{"formula": "gas-phase reaction SbH2(NEt2) → SbH + HNEt2", "xc": "transition-state theory on ωB97M(2)//PBE0-D3(BJ)", "remark": "not checked against measurements; the products need a change of spin", "log10 of the HPL rate constant k∞ in s⁻¹ at 200 °C": -4.9, "log10 of the HPL rate constant k∞ in s⁻¹ at 300 °C": -1.8, "log10 of the HPL rate constant k∞ in s⁻¹ at 400 °C": 0.5}